First-principles data

We ran r²SCAN on V$_{\mathrm{Mg}}^{0}$ (site 2 of 3) in Mg$_5$Sr (space group P4/mmm) (54-atom cell) and found that its mean outward shift of the defect site's first shell of neighbours is -0.217 Å and its largest shift of a host atom is 0.241 Å.
We ran r²SCAN on a neutral W vacancy (site 2 of 3) in W3MoSi2C6 (space group P3m1) (48-atom cell) and found that its mean outward shift of the defect site's first shell of neighbours is 0.092 Å and its largest shift of a host atom is 0.186 Å.
We ran r²SCAN on Se$_{\mathrm{Pb}}^{0}$ (next to 4 S and 2 Se) in Pb$_4$S$_3$Se (space group Fmm2) (32-atom cell) and found that its mean outward shift of the defect site's first shell of neighbours is -0.109 Å and its largest shift of a host atom is 0.376 Å.
When Ir$_{\mathrm{Al}}^{0}$ in Al$_3$NiCoIrZr$_3$ (space group P3) (27-atom cell) is calculated with r²SCAN, the mean outward shift of the defect site's first shell of neighbours is -0.006 Å and the largest shift of a host atom is 0.242 Å.
When V$_{\mathrm{Al}}^{0}$ (site 1 of 6) in Al$_{12}$W$_2$NbTi (space group Pmmm) (32-atom cell) is calculated with r²SCAN, the mean outward shift of the defect site's first shell of neighbours is -0.039 Å and the largest shift of a host atom is 0.085 Å.
We ran r²SCAN on Hf$_{\mathrm{Cu}}^{0}$ (13-fold site) in Cu$_2$Ti$_3$Hf (space group P4mm) (24-atom cell) and found that its mean outward shift of the defect site's first shell of neighbours is 0.048 Å and its largest shift of a host atom is 0.174 Å.
We ran r²SCAN on V$_{\mathrm{Hg}}^{0}$ in HgCd$_2$Mg$_3$Te$_6$ (space group P3m1) (48-atom cell) and found that its mean outward shift of the defect site's first shell of neighbours is -0.210 Å and its largest shift of a host atom is 0.231 Å.
We ran r²SCAN on Zr$_{\mathrm{Fe}}^{0}$ in FeZr$_2$Sc (space group P4mm) (32-atom cell) and found that its mean outward shift of the defect site's first shell of neighbours is 0.195 Å and its largest shift of a host atom is 0.362 Å.
We ran r²SCAN on a neutral Cs vacancy (site 1 of 2) in Cs2BrClF2 (space group I4mm) (30-atom cell) and found that its mean outward shift of the defect site's first shell of neighbours is 0.215 Å and its largest shift of a host atom is 0.269 Å.
We ran r²SCAN on V_F^{0} in CoIrF6 (space group No. 148) (cell size N_atoms = 32) and found that its mean outward shift of the defect site's first shell of neighbours is 0.074 Å and its largest shift of a host atom is 0.180 Å.
We ran HSE on a neutral Se vacancy (next to 4 Zn) in HgZn3S3Se (space group R3m) (48-atom cell) and found that its mean outward shift of the defect site's first shell of neighbours is -0.301 Å and its largest shift of a host atom is 0.583 Å.
We ran r2SCAN+D3(BJ) on a neutral Te-on-Se antisite (site 6 of 7) in W3MoSe7Te (space group Pm) (24-atom cell) and found that its mean outward shift of the defect site's first shell of neighbours is 0.048 Å and its largest shift of a host atom is 0.053 Å.